Simulation summary

monoclinic HfO2 (space group P21/c), C on O's site next to W on Hf's site, charge +2, on the O site with 3 Hf at 2.04 to 2.14 Å, atom: W with 1 C at 1.88 Å and 6 O at 1.99 to 2.14 Å, part of the defect
functional: r2SCAN ΔSCF
remark: such values missed their lab check, which had only other elements
W 4f core-level binding energy shift relative to substitutional W on the Hf site in charge state +2: -2.08 eV
initial-state component of the W 4f XPS chemical shift, referenced to tungsten substituting for hafnium in the +2 charge state: -2.04 eV
core-hole screening contribution to the W 4f binding-energy shift with respect to substitutional W_Hf with charge +2: -0.04 eV

amorphous HfO2 on monolayer WSe2, W atom (bonded to 1 F at 2.22 Å and 5 Se at 2.49 to 2.53 Å; bonded to the added F; 3.1 Å into the monolayer WSe2 from the other interface) at a Se vacancy with added 2 F (charge 0; 1.3 Å into the monolayer WSe2 from the interface) in a stack
functional: r2SCAN ΔSCF on HSE06+D3(BJ) geometries
remark: atoms' shifts narrowly missed their lab check; one small model of the interface
ΔBE (W 4f, same atom, with defect minus without): 0.48 eV

orthorhombic-phase Hf0.5Zr0.5O2 layer contacted on both sides by W(001), with oxygen added at 6.0 atoms nm⁻², W atom (bonded to 1 O at 1.95 Å, 1 N at 2.08 Å and 6 W at 2.72 to 3.32 Å; bonded to the added N; in the electrode's outer plane that the polarization points away from) at N on O's site (1.3 Å outside the electrode's outer plane that the polarization points away from) in a stack
functional: LAK ΔSCF on r2SCAN geometries
remark: atoms' shifts narrowly missed their lab check; one small model of the interface; the stack has a lower, rebuilt form
ΔBE (W 4f, same atom, with defect minus without): -0.09 eV